First-principles data

Task: estimate the DFT (r2SCAN) result for the complex formed by a Na atom occupying a Zn lattice site and a Ga atom occupying a Zn lattice site in wurtzite zinc oxide (remark: a level of Na_Zn may be missing).
Answer: complex binding energy (Ga_Zn^{1+} + Na_Zn^{1-} -> (Ga_Zn–Na_Zn)^{0}, positive if bound) 0.54 eV